Crystal  Case  Functional  Remark  Calculated mean energy of the majority-spin Zn p level in the gap (above the valence band edge) [eV]  Calculated bottom of the majority-spin Zn p level in the gap (above the valence band edge) [eV]  Calculated top of the majority-spin Zn p level in the gap (above the valence band edge) [eV]  Filling of the majority-spin Zn p level in the gap [%]  Share on Zn of the majority-spin Zn p level in the gap [%]
4H-SiC (P63mc) with Zn on 2.78% of the C sites (1.3×10²¹ cm⁻³)  periodic array of neutral dopants, site beside 4 Si (hexagonal), at the undoped r2SCAN lattice, site symmetry 3m, no spin-orbit coupling  HSE06 on r2SCAN geometries  not checked against measurements; another form is close in energy, and other methods may prefer it  1.24  1.18  1.27  100  28